Cr4Se3S3 (R3, no. 146) / r2SCAN / m_e* (DOS): 3.9 mₑ / CB effective density of states at 300 K: 1.9e+20 cm⁻³ / E(next same-spin CB) − E(lowest CB): 0.00 eV / hole effective mass m_h*: 0.82 mₑ / hole DOS effective mass: 1.3 mₑ / effective density of states for holes at T = 300 K: 3.6e+19 cm⁻³
MoCa2Na3O6 (C2/m, no. 12) / r²SCAN+U / m_e* (DOS): 9.0 mₑ / CB effective density of states at 300 K: 6.7e+20 cm⁻³ / E(next same-spin CB) − E(lowest CB): 0.01 eV / hole effective mass m_h*: 47 mₑ / hole DOS effective mass: 24 mₑ / effective density of states for holes at T = 300 K: 2.9e+21 cm⁻³
Ga2CaP2 (P6_3/mmc, no. 194) / r2SCAN / m_e* (DOS): 1.5 mₑ / CB effective density of states at 300 K: 4.5e+19 cm⁻³ / splitting between the lowest and second-lowest conduction bands: 0.00 eV / hole effective mass m_h*: 0.20 mₑ / hole DOS effective mass: 0.23 mₑ / effective density of states for holes at T = 300 K: 2.8e+18 cm⁻³
KScS4 (P4/nbm) / r2SCAN / m_e* (DOS): 3.7 mₑ / CB effective density of states at 300 K: 1.8e+20 cm⁻³ / splitting between the lowest and second-lowest conduction bands: 0.30 eV / hole effective mass m_h*: 0.45 mₑ / hole DOS effective mass: 1.1 mₑ / effective density of states for holes at T = 300 K: 3e+19 cm⁻³
BaNa2S2 (P-3m1, no. 164) / r²SCAN+rVV10 / m_e* (DOS): 1.8 mₑ / CB effective density of states at 300 K: 5.8e+19 cm⁻³ / splitting between the lowest and second-lowest conduction bands: 1.47 eV / hole effective mass m_h*: 2.4 mₑ / hole DOS effective mass: 7.0 mₑ / effective density of states for holes at T = 300 K: 4.7e+20 cm⁻³
Ba(OH)Br·2H2O (P4/nmm, no. 129) / r²SCAN+rVV10 / m_e* (DOS): 0.90 mₑ / CB effective density of states at 300 K: 2.1e+19 cm⁻³ / splitting between the lowest and second-lowest conduction bands: 0.15 eV / hole effective mass m_h*: 5.0 mₑ / hole DOS effective mass: 8.7 mₑ / effective density of states for holes at T = 300 K: 6.5e+20 cm⁻³
NaLi2Bi3S6 (C2/m) / r2SCAN / m_e* (DOS): 0.55 mₑ / CB effective density of states at 300 K: 1e+19 cm⁻³ / splitting between the lowest and second-lowest conduction bands: 0.49 eV / hole effective mass m_h*: 1.4 mₑ / hole DOS effective mass: 3.1 mₑ / effective density of states for holes at T = 300 K: 1.3e+20 cm⁻³
Bi3Ba5F (I4/mcm, no. 140) / r²SCAN+rVV10 / m_e* (DOS): 0.50 mₑ / CB effective density of states at 300 K: 8.8e+18 cm⁻³ / splitting between the lowest and second-lowest conduction bands: 0.06 eV / hole effective mass m_h*: 0.53 mₑ / hole DOS effective mass: 0.99 mₑ / effective density of states for holes at T = 300 K: 2.5e+19 cm⁻³
Ga5P3Se3 (Pmm2) / r2SCAN / m_e* (DOS): 0.24 mₑ / CB effective density of states at 300 K: 3e+18 cm⁻³ / splitting between the lowest and second-lowest conduction bands: 0.51 eV / hole effective mass m_h*: 0.78 mₑ / hole DOS effective mass: 1.9 mₑ / effective density of states for holes at T = 300 K: 6.4e+19 cm⁻³
TcTlCsF6 (P4_2nm, no. 102) / r2SCAN / m_e* (DOS): 19 mₑ / CB effective density of states at 300 K: 2.1e+21 cm⁻³ / E(next same-spin CB) − E(lowest CB): 0.00 eV / energy of the opposite-spin conduction band minimum above the CBM: 0.99 eV / hole effective mass m_h*: 33 mₑ / hole DOS effective mass: 17 mₑ
FeMgTlCl5 (C2/c, no. 15) / r²SCAN+U+rVV10 / m_e* (DOS): 17 mₑ / CB effective density of states at 300 K: 1.8e+21 cm⁻³ / E(next same-spin CB) − E(lowest CB): 0.00 eV / hole effective mass m_h*: 11 mₑ / hole DOS effective mass: 9.6 mₑ / effective density of states for holes at T = 300 K: 7.4e+20 cm⁻³
AuYBaTe3 (P2_1/m, no. 11) / r²SCAN+rVV10 / m_e* (DOS): 0.47 mₑ / CB effective density of states at 300 K: 8.1e+18 cm⁻³ / splitting between the lowest and second-lowest conduction bands: 0.28 eV / hole effective mass m_h*: 0.52 mₑ / hole DOS effective mass: 0.81 mₑ / effective density of states for holes at T = 300 K: 1.8e+19 cm⁻³
Hg2Fr3Cl2F5 (I4/mmm, no. 139) / r²SCAN+rVV10 / m_e* (DOS): 0.45 mₑ / CB effective density of states at 300 K: 7.5e+18 cm⁻³ / splitting between the lowest and second-lowest conduction bands: 1.50 eV / hole effective mass m_h*: 2.7 mₑ / hole DOS effective mass: 3.7 mₑ / effective density of states for holes at T = 300 K: 1.8e+20 cm⁻³
AlYBaS4 (P2_1/m, no. 11) / r²SCAN+rVV10 / m_e* (DOS): 0.71 mₑ / CB effective density of states at 300 K: 1.5e+19 cm⁻³ / splitting between the lowest and second-lowest conduction bands: 1.01 eV / hole effective mass m_h*: 0.92 mₑ / hole DOS effective mass: 1.8 mₑ / effective density of states for holes at T = 300 K: 6e+19 cm⁻³
HgPbK2F6 (P4mm, no. 99) / r2SCAN / m_e* (DOS): 1.2 mₑ / CB effective density of states at 300 K: 3.2e+19 cm⁻³ / splitting between the lowest and second-lowest conduction bands: 3.11 eV / hole effective mass m_h*: 0.94 mₑ / hole DOS effective mass: 1.0 mₑ / effective density of states for holes at T = 300 K: 2.5e+19 cm⁻³
MgRb2Br4 (P2_1/m, no. 11) / r²SCAN+rVV10 / m_e* (DOS): 0.37 mₑ / CB effective density of states at 300 K: 5.6e+18 cm⁻³ / splitting between the lowest and second-lowest conduction bands: 1.74 eV / hole effective mass m_h*: 1.4 mₑ / hole DOS effective mass: 7.0 mₑ / effective density of states for holes at T = 300 K: 4.6e+20 cm⁻³
PuTlGeS3 (P2_1/m, no. 11) / r²SCAN+rVV10 / m_e* (DOS): 2.7 mₑ / CB effective density of states at 300 K: 1.1e+20 cm⁻³ / E(next same-spin CB) − E(lowest CB): 0.04 eV / hole DOS effective mass: 19 mₑ / effective density of states for holes at T = 300 K: 2.1e+21 cm⁻³ / energy separation to the next valence band of the same spin: 0.00 eV
CaIrB2O6 (R-3, no. 148) / r2SCAN / m_e* (DOS): 8.5 mₑ / CB effective density of states at 300 K: 6.2e+20 cm⁻³ / E(next same-spin CB) − E(lowest CB): 2.65 eV / hole effective mass m_h*: 8.1 mₑ / hole DOS effective mass: 12 mₑ / effective density of states for holes at T = 300 K: 9.8e+20 cm⁻³
AlLi3Sb2 (Ibam, no. 72) / r2SCAN / m_e* (DOS): 0.37 mₑ / CB effective density of states at 300 K: 5.6e+18 cm⁻³ / splitting between the lowest and second-lowest conduction bands: 0.86 eV / hole effective mass m_h*: 0.41 mₑ / hole DOS effective mass: 0.51 mₑ / effective density of states for holes at T = 300 K: 9.1e+18 cm⁻³
Pa2Rb2S5 (Cmce, no. 64) / r²SCAN+rVV10 / m_e* (DOS): 8.6 mₑ / CB effective density of states at 300 K: 6.3e+20 cm⁻³ / E(next same-spin CB) − E(lowest CB): 0.00 eV / energy of the opposite-spin conduction band minimum above the CBM: 0.04 eV / hole effective mass m_h*: 4.5 mₑ / hole DOS effective mass: 2.9 mₑ
orthorhombic TeF6 / r²SCAN+rVV10 / m_e* (DOS): 1.1 mₑ / CB effective density of states at 300 K: 2.9e+19 cm⁻³ / splitting between the lowest and second-lowest conduction bands: 0.50 eV / hole effective mass m_h*: 13 mₑ / hole DOS effective mass: 13 mₑ / effective density of states for holes at T = 300 K: 1.2e+21 cm⁻³
Bi2MgYbCs2 (P-4m2, no. 115) / r²SCAN+rVV10 / m_e* (DOS): 0.48 mₑ / CB effective density of states at 300 K: 8.4e+18 cm⁻³ / splitting between the lowest and second-lowest conduction bands: 0.30 eV / splitting of the top two valence bands: 0.00 eV
Ag2CeLaO2Se2 (P4mm, no. 99) / r2SCAN / m_e* (DOS): 0.31 mₑ / CB effective density of states at 300 K: 4.2e+18 cm⁻³ / E(next same-spin CB) − E(lowest CB): 0.55 eV / hole DOS effective mass: 20 mₑ / effective density of states for holes at T = 300 K: 2.2e+21 cm⁻³ / energy separation to the next valence band of the same spin: 1.49 eV
YSb5O12 (R-3m, no. 166) / r2SCAN / m_e* (DOS): 4.1 mₑ / CB effective density of states at 300 K: 2.1e+20 cm⁻³ / splitting between the lowest and second-lowest conduction bands: 1.01 eV / hole effective mass m_h*: 1.9 mₑ / hole DOS effective mass: 6.4 mₑ / effective density of states for holes at T = 300 K: 4.1e+20 cm⁻³